Calculated properties

## sodium- and gallium-codoped wurtzite ZnO, with 16.7% and 16.7% of cation sites occupied, respectively, stress-free, single Zn<sub>32</sub>Na<sub>8</sub>Ga<sub>8</sub>O<sub>48</sub> special quasirandom structure, collective polarization reversal through the hexagonal-BN-like intermediate
r2SCAN results
remark: the same calculation in r2SCAN+rVV10 missed its lab check; real films switch at far lower fields
intrinsic coercive field from the maximum slope of the switching path, forward: 15.5 MV/cm
intrinsic coercive field from the maximum slope of the switching path, backward: 15.7 MV/cm

## aqueous-phase deprotonation reaction [Co(H<sub>3</sub>SiO<sub>4</sub>)(H<sub>2</sub>O)<sub>5</sub>]²⁺ → [Co(H<sub>3</sub>SiO<sub>4</sub>)(OH)(H<sub>2</sub>O)<sub>4</sub>]⁺ + H⁺, ligand, in any protonation state: silicate
ωB97M-V/SMD//B3LYP-D4 with 12 explicit outer waters plus a DLPNO-CCSD(T) correction found without them results
remark: the same calculation in ωB97M-V/SMD missed its lab check; the method's mean absolute error on like measurements is 1.9 log units
pKa (25 °C): 3.9

## Al(N(CH3)2)3 adsorbed on Al/Sc-terminated Al3Sc(111) precovered with 5.4 I per nm², lateral cell area: 2.03 nm²
r2SCAN+rVV10//rev-vdW-DF2 results
remark: the same calculation in rev-vdW-DF2 missed its lab check on clean surfaces; the surface itself rearranges
adsorption energy (negative values indicate binding): -0.88 eV

## CH<sub>3</sub>CH<sub>2</sub>I(a) → CH<sub>2</sub>CH<sub>2</sub>I(a) + H(a) on the Mo(110) surface with a preadsorbed chlorine density of 8.9 atoms/nm², lateral cell area: 1.12 nm²
optB88-vdW//rev-vdW-DF2 results
remark: the same calculation in rev-vdW-DF2 missed its lab check on clean surfaces' barriers; the barrier may be too high, as the path starts above the reactants' lowest state; the layer rearranges into a higher form than its reference, and a lower one may exist; the clean surface's value is doubtful; it binds differently on the clean surface
E<sub>TS</sub>(covered) − E<sub>TS</sub>(clean), both relative to the gas phase: 2.76 eV

## gaseous MoClBr4, name: tetrabromochloromolybdenum
binary-encounter-Bethe (BEB) theory on G0W0 levels//ωB97X-D3(BJ) results
remark: not checked against measurements
total cross section for ionization by electron impact at 10 eV: 0.135 Å²
total cross section for ionization by electron impact at 12 eV: 1.68 Å²
total cross section for ionization by electron impact at 15 eV: 5.88 Å²
total cross section for ionization by electron impact at 20 eV: 12.5 Å²
total cross section for ionization by electron impact at 30 eV: 20.3 Å²
total cross section for ionization by electron impact at 50 eV: 25.4 Å²

## beta-Ga<sub>2</sub>O<sub>3</sub>, Ca<sub>Ga</sub>–Vac<sub>Ga</sub> center, Ga sites with 4 O ligands, mean bond length 1.84 Å, and 6 O ligands, mean bond length 2.00 Å, net spin moment 2 μB when the charge is 0 and 1 μB when it is -1
HSE06 results
remark: the same atoms are lower as another defect; such values missed their lab check
emission FWHM at 0 K for electron capture in charge state 0: 0.57 eV

## CoSi<sub>2</sub> (space group No. 225), Co randomly substituted for Si, 5.8 per 100 lattice sites, i.e. 9% of the Si sublattice, ferromagnetic initialization
PBEsol results
approximate Co share of the projected DOS at the Fermi level: 87 %
approximate Si share of the projected DOS at the Fermi level: 13 %

## In on Al's site near the interface of Al2O3 on As-terminated In0.5Ga0.5As(001), 1.3 Å into the amorphous Al2O3 from interface 1, the upper As-terminated (001) face of In0.5Ga0.5As against Al2O3, at a site bonded to 4 O, Fermi level at the VBM of In0.5Ga0.5As, against tetragonal In and fcc Al
HISS results
remark: one site in one model; a hybrid's energy for a metal is a doubtful reference; not checked against measurements
E^f (q = 0): 3.07 eV

## IrF<sub>6</sub>(a) → IrF<sub>5</sub>(a) + F(a) on the Ir(211) surface with a preadsorbed boron density of 3.7 atoms/nm², lateral cell area: 1.09 nm²
rev-vdW-DF2 results
remark: further bonds break past the saddle
TS Ir···F distance (bond cleavage): 2.50 Å
transition-state imaginary-mode wavenumber with immobile slab atoms, sign dropped: 90 1/cm
net Bader charge on the adsorbate in the activated complex: -1.93 e
ZPE difference between transition state and initial state: -0.03 eV

## aqueous etching of the Si-P bond in a Si(OH)<sub>3</sub>-PH<sub>2</sub> cluster modelling P-doped silicon by anionic OH⁻, microsolvated by 3 extra waters, 1 mol/L etchant, associative route
LC-ωPBE-D3(BJ)/SMD//B3LYP-D4 results
remark: this method missed its lab check; the change with temperature is unreliable
base-10 logarithm of the per-bond Eyring rate in s⁻¹ at 80 °C and an etchant concentration of 1 mol L⁻¹: 4.3

## ZnO, Ag<sub>Zn</sub>–Vac<sub>O</sub> center, total magnetic moment 1 μB for q = +2 and 0 μB for q = +1
HSE06 results
remark: one vibration describes it poorly; from an extrapolated curve; such values missed their lab check
Huang–Rhys factor in charge state +2, starting from the geometry of charge state +1: 59

## bare MgO(100), band of the umbrella of CH3 bonded to Mg and Si (one mode per cell) at the reacting site after the step SiMe3(NMe2) → SiMe3* + NMe2*, 1.4 nm² cell
HSE06-D3(BJ) results
remark: not checked against measurements; the product may have lower forms
absolute IR intensity A per cell (E-field perpendicular to the surface): 3.1 km/mol

## the aqueous cleavage of the Si-N bond of Si(NH2)2(OH)-NHSiH3 (a cluster model of silicon nitride) by H3PO4, no further explicit waters, etchant at 1 mol/L, associative path
LC-ωPBE-D3(BJ)/SMD//B3LYP-D4 results
remark: this method missed its lab check; probably overstates the barrier, as another protonated group would leave first; ωB97M-V's Si-N barriers are far below those from measured etch rates
Gibbs free energy barrier at 25 °C (largest rise from the reactants or any preceding minimum): 47.6 kJ mol⁻¹
base-10 logarithm of the per-bond Eyring rate in s⁻¹ at 25 °C and an etchant concentration of 1 mol L⁻¹: 4.5

## amorphous In-Zn oxide (In:Zn = 2:1), O atom (neighbours In at 2.10 Å (which has 4 O), In at 2.11 Å (5 O), In at 2.17 Å (5 O); 1.89 Å from the defect) at an O vacancy (charge +2; the missing O was bonded to 2 In and 1 Zn; nearest metals In at 2.4 Å, Zn at 2.6 Å, In at 2.8 Å, In at 3.0 Å and In at 3.1 Å)
r2SCAN results
remark: not checked against measurements; a learned potential made the glass; without the cell's charged background, about 0.2 eV higher per unit of positive charge; with the core hole its sign may differ
initial-state O 1s core-level shift (CLS) from the mean O binding energy in the defect-free film: 0.48 eV
ΔE<sub>B</sub>(O 1s, initial state) with respect to the same site in the defect-free cell: 0.42 eV

## short-circuited TiN(111)/Pca2_1-HfO<sub>2</sub>(001)/TiN(111) heterostructure with each electrode terminated by its Ti plane, 8 cation planes thick, rock-salt TiN strained to fit the film, abrupt single-domain model, polarization counted from cubic fluorite, with 1 O removed for each outermost cation at its top interface, polarized toward the top interface, planes counted from the interface that the polarization points away from
r2SCAN+rVV10 results
remark: not checked against measurements
plane-resolved DOS at E = E<sub>F</sub> in cation plane no. 1: 0.26 per eV per cation
plane-resolved DOS at E = E<sub>F</sub> in cation plane no. 2: 0.013 per eV per cation
plane-resolved DOS at E = E<sub>F</sub> in cation plane no. 3: 0.0019 per eV per cation
plane-resolved DOS at E = E<sub>F</sub> in cation plane no. 4: 0.00052 per eV per cation
plane-resolved DOS at E = E<sub>F</sub> in cation plane no. 5: 0.0025 per eV per cation
plane-resolved DOS at E = E<sub>F</sub> in cation plane no. 6: 0.034 per eV per cation

## cyclo[C(CH<sub>3</sub>)(SiCl<sub>2</sub>)CHCHCHCH]* → cyclo[C(CH<sub>3</sub>)(SiCl)CHCHCHCH]* + Cl* on the Sc/Si-terminated ScSi(010) surface (axes c < a < b)
RPBE//rev-vdW-DF2 results
remark: the saddle is mainly another motion than the bond's breaking; further bonds break past the saddle; the top lies below the separated reactants or products
activation energy from the adsorbed reactant: 0.05 eV